First-principles data

When Mg1 O3 Pb1 [Pm-3m, #221] is calculated with LDA (remark: doubtful), the electronic DOS in a window of about ±0.2 eV centered on the Fermi energy is 0.089 states/eV per atom.

When As1 C1 Hf2 [R-3m, #166] is calculated with PET-OMAD-S (machine-learned potential), the formation enthalpy is -0.99 eV per atom.

We ran GGA-PBEsol on C2 Ge2 Pb1 Si3 [Cm, #8] (remark: doubtful: it includes the strain energy of another functional's geometry) and found that its formation enthalpy is 0.26 eV per atom.

We ran r2SCAN+SOC on Ta1 Zn2 [Fd-3m, #227] and found that its computed VBM–CBM gap is 0.00 eV.